{"formula": "wurtzite GaN", "sg": "P63mc", "case": "interstitial Rh, charge 0, spin 1/2, about C1 symmetry, nucleus: Ga with 4 N at 1.85 to 1.95 Å, 3.52 Å from the atom with the most spin", "xc": "r2SCAN on HSE06 geometries", "⁶⁹Ga nuclear quadrupole coupling eQV_zz/h [MHz]": -16.0, "atomic spin population (Voronoi partitioning) [electrons]": 0.012}